DFT results

We ran r2SCAN on HSE06 geometries on Si_Al-B_Al in w-AlN (charge 0, spin 1/2, about C1 symmetry, nucleus: Al with 4 N at 1.88 to 1.95 Å, 3.21 Å from the atom with the most spin) and found that its e²qQ/h of ²⁷Al is -4.15 MHz and its local spin population from Voronoi analysis is 0.023 electrons.